Calculated properties

Within PBEsol ΔSCF on r2SCAN+rVV10 geometries, an F atom (bonded to Al of the surface) of reacted ClF3 (split into Cl (on Al) and 3 × F (on Al)) on clean (111) surface of aluminum (adsorbate coverage of 0.91 per nm²) (remark: not checked against measurements; other products may be lower) is found to have a core-level F 1s binding-energy shift (relative to F bonded to Cl in gaseous ClF3, a mean over 3 such atoms, after adding the adsorbate-free surface's work function) of -4.29 eV.